DFT results

AlInN3Y (space group P3m1) by r²SCAN → E_form -0.92 eV per atom
ordered GeS0.5Te0.5 (space group Cm), (010) surface, 16.1 Å film by GGA-PBE → valence band maximum below the vacuum level 4.89 eV
Ba2AgSb (space group Fm-3m), (110) surface, 5.9 Å film by GGA-PBE → surface formation energy 0.41 J/m^2
ordered Sn0.75Ge0.25Sb (space group P-3m1) by GGA-PBE → E_form 0.07 eV per atom
LaRu2Si2 (space group I4/mmm), substitutional antimony on the silicon site, 25% Sb by DFT-LDA → mean density of states in a window of roughly ±0.4 eV centred on EF 0.486 states/eV per atom
Ag2BrCl (space group P4/mmm) by GGA-PBE → orientationally averaged electronic relative permittivity εr,∞ 5.439, long-wavelength index of refraction (isotropic average) 2.332
ordered Zn0.5Cd0.5S (space group Cm) by GLLB-SC → calculated energy gap 2.87 eV
As7Ga5In2 (space group P1), neutral indium vacancy (site 2 of 2), 28-atom cell by GGA-PBE (remark: doubtful) → net magnetic moment of the simulation cell (spin only) 0.169 μB, max. atomic spin moment ms 0.014 μB
ZrMoN2 (space group P-6m2), neutral H interstitial, 32-atom cell, from the pure elements by r²SCAN → E_f 0.46 eV
Hg2LaMg (space group Fm-3m), (110) surface, 5.3 Å film by GGA-PBE → work function φ 3.55 eV
AgInTe2 (silver indium telluride) (space group R3m), substitutional copper on the silver site, 1 in 7 by GGA-PBE → mean density of states in a window of roughly ±0.4 eV centred on EF 0.219 states/eV per atom
SSe2Te2Zn5 (space group R3m) by GGA-PBE → atomic volume 25.2 Å^3/atom
Mg2SSe2Zn (space group I-4m2) by r²SCAN → calculated maximum gap around the Fermi energy 2.753 eV, calculated HOMO-LUMO gap 2.753 eV
Heusler MnNi2Sn (space group Fm-3m), (110) surface, 4.2 Å film by GGA-PBEsol → surface formation energy 1.51 J/m^2
Cu5W (space group P6322), (10-10) surface, 7.7 Å film by GGA-PBEsol → mean NN distance 2.455 angstrom, geometric slab thickness excluding atomic radii 6.534 angstrom, smallest interatomic separation 2.429 angstrom
alpha-quartz germanium dioxide, (0001) surface, 5.7 Å film by optB88-vdW → calculated direct band gap 2.034 eV; vs experiment: bulk GeO2 (hexagonal, quartz type, P3121): band gap 6.6 eV
CoCu3 (space group Pm-3m) by RPBE → max. atomic spin moment ms 1.518 μB, mixing enthalpy (reference states: Co and Cu, both in space group Fm-3m) 174.3 meV atom⁻¹
ordered Hf0.5Zr0.5O2 (space group P21/m) by GGA-PBEsol → unit-cell edge length a 6.268 angstrom, cell length b 3.571 angstrom, lattice parameter c 6.269 angstrom, volumetric mass density 8.440 g/cm^3, mean NN distance 2.065 angstrom, conventional unit cell angle β 110.6 °
VMnP (space group P4/nmm) by WC → mean density of states in a window of roughly ±0.2 eV centred on EF 0.790 states/eV per atom, near-EF spin polarization -28.71 %, max. atomic spin moment ms 1.414 μB
Mo3S4Se4W (space group P3m1), neutral molybdenum vacancy (site 3 of 3), 36-atom cell by r2SCAN+D3(BJ) (remark: doubtful) → net magnetic moment of the simulation cell (spin only) 0.258 μB, max. atomic spin moment ms 0.123 μB
Fe3CoB2 (space group Fmm2), under +1.6% of biaxial strain in the (010) plane ({110} on the underlying tetragonal axes) by r²SCAN → mean density of states in a window of roughly ±0.4 eV centred on EF 0.549 states/eV per atom, near-EF spin polarization -43.27 %, max. atomic spin moment ms 2.334 μB
AlGa5As6 (space group Cm) by PET-OMat-S (machine-learned potential) (remark: without LO-TO splitting) → highest phonon wavenumber at q = 0 (without LO–TO splitting) 339 1/cm
LiNiO2 (lithium nickel oxide) (space group C2/m), (100) surface, 9.5 Å film by DFT-LDA → valence band maximum below the vacuum level 6.46 eV
ordered Sn0.5Si0.375Ge0.125 (space group Cm) by GGA-PBE → atomic volume 28.3 Å^3/atom